CH3CHCH2 adsorbed on Al-terminated NiAl(100) was studied in optB88-vdW//rev-vdW-DF2 (remark: the same calculation in rev-vdW-DF2 missed its lab check on binding energies), where its harmonic Gibbs free energy of adsorption at 10 Pa and 200 °C equals -0.48 eV, its harmonic Gibbs free energy of adsorption at 10 Pa and 300 °C equals -0.21 eV and its harmonic Gibbs free energy of adsorption at 10 Pa and 400 °C equals 0.05 eV. Al(MeCp)I2 adsorbed on Al-terminated D023-ZrAl3(110) was studied in r2SCAN+rVV10//rev-vdW-DF2 (remark: the same calculation in rev-vdW-DF2 missed its lab check on binding energies; some starts fell apart, so it may be short-lived), where its harmonic Gibbs free energy of adsorption at 10 Pa and 200 °C equals -1.04 eV, its harmonic Gibbs free energy of adsorption at 10 Pa and 300 °C equals -0.75 eV and its harmonic Gibbs free energy of adsorption at 10 Pa and 400 °C equals -0.47 eV. the cyclo-C(CH<sub>2</sub>)CHCHCHCH adsorption structure on Rh(100) was studied in RPBE//rev-vdW-DF2 (remark: the same calculation in rev-vdW-DF2 missed its lab check on binding energies), where its harmonic Gibbs free energy of adsorption at 10 Pa and 200 °C equals -0.95 eV, its harmonic Gibbs free energy of adsorption at 10 Pa and 300 °C equals -0.66 eV and its harmonic Gibbs free energy of adsorption at 10 Pa and 400 °C equals -0.37 eV. Within rev-vdW-DF2, CH<sub>3</sub>F adsorbed on Si-terminated ZrSi<sub>2</sub>(021) (c < a < b) (remark: this method missed its lab check on binding energies) is found to have a harmonic Gibbs free energy of adsorption at 10 Pa and 200 °C of 0.76 eV, a harmonic Gibbs free energy of adsorption at 10 Pa and 300 °C of 0.97 eV and a harmonic Gibbs free energy of adsorption at 10 Pa and 400 °C of 1.17 eV. AlH3 adsorbed on Pt(111) was studied in RPBE//rev-vdW-DF2 (remark: the same calculation in rev-vdW-DF2 missed its lab check on binding energies), where its harmonic Gibbs free energy of adsorption at 10 Pa and 200 °C equals -1.51 eV, its harmonic Gibbs free energy of adsorption at 10 Pa and 300 °C equals -1.27 eV and its harmonic Gibbs free energy of adsorption at 10 Pa and 400 °C equals -1.03 eV. Within rev-vdW-DF2, AlF<sub>3</sub> on the Al-terminated (10-11) surface of Ni<sub>2</sub>Al<sub>3</sub> (remark: this method missed its lab check on binding energies) is found to have a harmonic Gibbs free energy of adsorption at 10 Pa and 200 °C of -1.32 eV, a harmonic Gibbs free energy of adsorption at 10 Pa and 300 °C of -1.06 eV and a harmonic Gibbs free energy of adsorption at 10 Pa and 400 °C of -0.81 eV. Within RPBE//rev-vdW-DF2, CH3CH(CH3)NCCH2 adsorbed on Al/Cu-terminated η2-CuAl(001) (axes b < c < a) (remark: the same calculation in rev-vdW-DF2 missed its lab check on binding energies) is found to have a harmonic Gibbs free energy of adsorption at 10 Pa and 200 °C of 0.00 eV, a harmonic Gibbs free energy of adsorption at 10 Pa and 300 °C of 0.31 eV and a harmonic Gibbs free energy of adsorption at 10 Pa and 400 °C of 0.61 eV. Within r2SCAN+rVV10//rev-vdW-DF2, CO on Al/Cu-terminated θ-CuAl<sub>2</sub>(101) (remark: the same calculation in rev-vdW-DF2 missed its lab check on binding energies) is found to have a harmonic Gibbs free energy of adsorption at 10 Pa and 200 °C of 0.44 eV, a harmonic Gibbs free energy of adsorption at 10 Pa and 300 °C of 0.69 eV and a harmonic Gibbs free energy of adsorption at 10 Pa and 400 °C of 0.93 eV. the IrF<sub>3</sub> adsorbate on Ir(100) was studied in rev-vdW-DF2 (remark: this method missed its lab check on binding energies), where its harmonic Gibbs free energy of adsorption at 10 Pa and 200 °C equals -3.09 eV, its harmonic Gibbs free energy of adsorption at 10 Pa and 300 °C equals -2.80 eV and its harmonic Gibbs free energy of adsorption at 10 Pa and 400 °C equals -2.52 eV. Within RPBE//rev-vdW-DF2, MoO<sub>2</sub>Br<sub>2</sub>* on tetragonal MoSi<sub>2</sub>(110) (Mo/Si termination) (remark: the same calculation in rev-vdW-DF2 missed its lab check on binding energies) is found to have a harmonic Gibbs free energy of adsorption at 10 Pa and 200 °C of -0.68 eV, a harmonic Gibbs free energy of adsorption at 10 Pa and 300 °C of -0.38 eV and a harmonic Gibbs free energy of adsorption at 10 Pa and 400 °C of -0.09 eV. Within r2SCAN+rVV10//rev-vdW-DF2, SiBr<sub>3</sub>Cl* on ScSi(010) (Sc/Si termination, cell with c < a < b) (remark: the same calculation in rev-vdW-DF2 missed its lab check on binding energies) is found to have a harmonic Gibbs free energy of adsorption at 10 Pa and 200 °C of -1.90 eV, a harmonic Gibbs free energy of adsorption at 10 Pa and 300 °C of -1.65 eV and a harmonic Gibbs free energy of adsorption at 10 Pa and 400 °C of -1.41 eV. Within rev-vdW-DF2, SiCl<sub>3</sub>F on (131)-oriented C54 TiSi<sub>2</sub> with a mixed Si/Ti terminating layer (crystal axes chosen so that a < b < c) (remark: this method missed its lab check on binding energies) is found to have a harmonic Gibbs free energy of adsorption at 10 Pa and 200 °C of 0.48 eV, a harmonic Gibbs free energy of adsorption at 10 Pa and 300 °C of 0.73 eV and a harmonic Gibbs free energy of adsorption at 10 Pa and 400 °C of 0.97 eV. dmbd adsorbed on Al/Ru-terminated RuAl(110) (dmbd: 2,3-dimethylbutadiene) was studied in optB88-vdW//rev-vdW-DF2 (remark: the same calculation in rev-vdW-DF2 missed its lab check on binding energies), where its harmonic Gibbs free energy of adsorption at 10 Pa and 200 °C equals -0.77 eV, its harmonic Gibbs free energy of adsorption at 10 Pa and 300 °C equals -0.48 eV and its harmonic Gibbs free energy of adsorption at 10 Pa and 400 °C equals -0.20 eV. H2O adsorbed on Hf/N-terminated HfN(100) was studied in r2SCAN+rVV10//rev-vdW-DF2 (remark: the same calculation in rev-vdW-DF2 missed its lab check on binding energies), where its harmonic Gibbs free energy of adsorption at 10 Pa and 200 °C equals 0.16 eV, its harmonic Gibbs free energy of adsorption at 10 Pa and 300 °C equals 0.37 eV and its harmonic Gibbs free energy of adsorption at 10 Pa and 400 °C equals 0.58 eV. Within optB88-vdW//rev-vdW-DF2, CH<sub>3</sub>NC(CH<sub>3</sub>)NCH<sub>2</sub>* on Co/Si-terminated CoSi<sub>2</sub>(110) (remark: the same calculation in rev-vdW-DF2 missed its lab check on binding energies) is found to have a harmonic Gibbs free energy of adsorption at 10 Pa and 200 °C of -1.85 eV, a harmonic Gibbs free energy of adsorption at 10 Pa and 300 °C of -1.54 eV and a harmonic Gibbs free energy of adsorption at 10 Pa and 400 °C of -1.23 eV. the SiClF<sub>3</sub> adsorbate on the Si termination of HfSi(210) (axis convention b < c < a) was studied in optB88-vdW//rev-vdW-DF2 (remark: the same calculation in rev-vdW-DF2 missed its lab check on binding energies), where its harmonic Gibbs free energy of adsorption at 10 Pa and 200 °C equals 0.66 eV, its harmonic Gibbs free energy of adsorption at 10 Pa and 300 °C equals 0.89 eV and its harmonic Gibbs free energy of adsorption at 10 Pa and 400 °C equals 1.13 eV.